First-principles data

melt-quenched amorphous Al0.39Si0.31Hf0.21Zr0.09O0.72N0.72; r2SCAN+rVV10 (remark: a learned potential made the glass; this method failed its lab check; its conductivities tend to be low); harmonic Allen-Feldman heat conductivity at 300 K 0.906 W/m-K; 300 K thermal diffusivity 0.395 mm²/s
amorphous Si89La11 oxynitride with 65% N; r2SCAN+rVV10 (remark: a learned potential made the glass; this method failed its lab check; its conductivities tend to be low); harmonic Allen-Feldman heat conductivity at 300 K 1.00 W/m-K; 300 K thermal diffusivity 0.516 mm²/s
melt-quenched amorphous TiO2–ZrO2–SiO2 (50 mol% TiO2, 36 mol% ZrO2, 14 mol% SiO2); r2SCAN+rVV10 (remark: a learned potential made the glass; this method failed its lab check; its conductivities tend to be low); harmonic Allen-Feldman heat conductivity at 300 K 1.04 W/m-K; 300 K thermal diffusivity 0.419 mm²/s
melt-quenched amorphous Hf0.71Si0.29O0.94N0.71; r2SCAN+rVV10 (remark: a learned potential made the glass; this method failed its lab check; its conductivities tend to be low); harmonic Allen-Feldman heat conductivity at 300 K 0.709 W/m-K; 300 K thermal diffusivity 0.304 mm²/s
melt-quenched amorphous BaO–Al2O3–HfO2 (43.6 mol% BaO, 21.2 mol% Al2O3, 35.2 mol% HfO2); r2SCAN+rVV10 (remark: a learned potential made the glass; this method failed its lab check; its conductivities tend to be low); harmonic Allen-Feldman heat conductivity at 300 K 0.540 W/m-K; 300 K thermal diffusivity 0.272 mm²/s
melt-quenched amorphous ZnO–SnO2–Ga2O3 (52.5 mol% ZnO, 38.3 mol% SnO2, 9.3 mol% Ga2O3); r2SCAN+rVV10 (remark: a learned potential made the glass; this method failed its lab check; its conductivities tend to be low); harmonic Allen-Feldman heat conductivity at 300 K 0.801 W/m-K; 300 K thermal diffusivity 0.308 mm²/s
amorphous Sn58Zn23In19 oxide; r2SCAN+rVV10 (remark: a learned potential made the glass; this method failed its lab check; its conductivities tend to be low); harmonic Allen-Feldman heat conductivity at 300 K 0.789 W/m-K; 300 K thermal diffusivity 0.316 mm²/s
melt-quenched amorphous In2O3-ZnO (molar ratio 73.9:26.1); r2SCAN+rVV10 (remark: a learned potential made the glass; this method failed its lab check; its conductivities tend to be low); harmonic Allen-Feldman heat conductivity at 300 K 0.780 W/m-K; 300 K thermal diffusivity 0.314 mm²/s